a-Zr₀.₈Mg₀.₂O₁.₅₄N₀.₁₇ gate dielectric on GaN
functional: DFT (r2SCAN)
remark: a learned potential made the glass
density of the dielectric: 4.901 g/cm^3
relative permittivity of the insulating film at optical frequencies: 4.441